Sr2CaPd3Sb4 [P-4m2], neutral antimony antisite on the palladium site (5-fold site), supercell of 30 atoms; HSE06; average DOS within approximately ±0.4 eV of the Fermi level 0.347 states/eV per atom
Sc6Sn2N [Fm-3m]; r2SCAN-L; average DOS within approximately ±0.4 eV of the Fermi level 1.085 states/eV per atom
Ge3C [Imm2]; r2SCAN; unit cell dimension a 3.634 Å; b 11.97 Å; c lattice constant 6.336 Å; ρ 5.541 g/cm^3; mean nearest-neighbour distance 2.060 Å; minimum nearest-neighbour distance 1.628 Å
Ta2Mn3Ge [R-3m], hafnium incorporated on the tantalum sublattice, 1 out of 8; HSE06; average DOS within approximately ±0.4 eV of the Fermi level 0.623 states/eV per atom; spin polarization near the Fermi level 14.98 %; net μ_spin per cell 42.34 μ_B; largest local magnetic moment (spin contribution) 3.976 μ_B
Ta2W2Ru [I4/mmm], iron incorporated on the ruthenium sublattice, 1 out of 5; PBEsol; average DOS within approximately ±0.4 eV of the Fermi level 0.588 states/eV per atom; spin polarization near the Fermi level 8.17 %; net μ_spin per cell 1.76 μ_B; largest local magnetic moment (spin contribution) 1.714 μ_B
Hf4GaGeC2(11-20) surface [P-6m2], thickness t = 8.2 Å; PBEsol; average DOS within approximately ±0.2 eV of the Fermi level 0.598 states/eV per atom
Ag2In2Sn [P4/mbm], (101) surface, 7.6 Å film; r2SCAN+SOC (remark: doubtful); average DOS within approximately ±0.2 eV of the Fermi level 0.317 states/eV per atom
CaNiRuGe2 [I-4m2]; PBEsol; formation energy -0.56 eV per atom
In4AlP3As2 [Imm2]; HISS; calculated largest gap near EF 1.715 eV; calculated E_LUMO − E_HOMO 1.715 eV
Zr2N2O(010) surface [C2/m], thickness t = 8.5 Å; r2SCAN+D3(BJ)-ATM; CBM depth below vacuum 2.99 eV
In5NP4 [I-4], neutral In-on-P antisite, 30-atom cell, from the pure elements; r2SCAN; E_f 2.75 eV
Ti3Ta3C4Si2 [P-3m1], neutral nitrogen in an interstitial position, 48-atom cell, chemical potentials of the pure elements; BEEF-vdW (remark: doubtful: it includes the strain energy of another functional's geometry); E_f -0.71 eV
ZnInSn [F-43m], (110) surface, 4.6 Å film; r2SCAN (remark: doubtful); average DOS within approximately ±0.2 eV of the Fermi level 0.506 states/eV per atom
Bi2InS4Cl [C2/m], lead incorporated on the bismuth sublattice, 1 out of 6; LDA (remark: doubtful: the moment doesn't fit the electron count, so bands are partly filled on this k-mesh); net μ_spin per cell 0.697 μ_B; largest local magnetic moment (spin contribution) 0.129 μ_B
Ti2SnS4Te2 [Cm]; r2SCAN+D3(BJ); formation energy -0.96 eV per atom
ZrSnSe4 [Imm2]; rVV10; Hill shear modulus 12.06 GPa; E_VRH 31.66 GPa; Poisson's ratio (Voigt–Reuss–Hill average) 0.313